compound	system	method	result
aqueous [Cu(C6H6O7)(H2O)3]	octahedral, doublet, ligand bound by 1 alcohol OH and 2 carboxyl O, protonated at carboxyl O and coordinated alcohol O; ligand, in any protonation state: citrate	ωB97M-V/SMD//B3LYP-D4 with no outer waters	Cu–O(carboxy) WBI 0.23; Wiberg bond order from Cu to the ligand's alcohol OH 0.06; smallest Cu–O(water) Wiberg bond index (WBI) 0.06; Cu–H₂O Wiberg bond order (highest value) 0.15
aqueous [Cu(CHO2)(H2O)5]⁺	octahedral, doublet, ligand bound by 1 carboxyl O; ligand, in any protonation state: formate	ωB97M-V/SMD//B3LYP-D4 with no outer waters	Cu–O(carboxy) WBI 0.25; smallest Cu–O(water) Wiberg bond index (WBI) 0.07; Cu–H₂O Wiberg bond order (highest value) 0.19
[Cu(C₄H₅NO₄)(H₂O)₃] in water	octahedral, doublet, ligand bound by 1 amine N and 2 carboxyl O; ligand, in any protonation state: iminodiacetate	ωB97M-V/SMD//B3LYP-D4 with no outer waters	Cu–O(carboxy) WBI 0.21; Cu–N(amine) Wiberg bond index 0.25; smallest Cu–O(water) Wiberg bond index (WBI) 0.05; Cu–H₂O Wiberg bond order (highest value) 0.15
aqueous [Cu(C7H5O2)(H2O)2]	T-shaped, singlet, ligand bound by 1 carboxyl O; ligand, in any protonation state: benzoate	ωB97M-V/SMD//B3LYP-D4 with no outer waters	Cu–O(carboxy) WBI 0.23; smallest Cu–O(water) Wiberg bond index (WBI) 0.05; Cu–H₂O Wiberg bond order (highest value) 0.17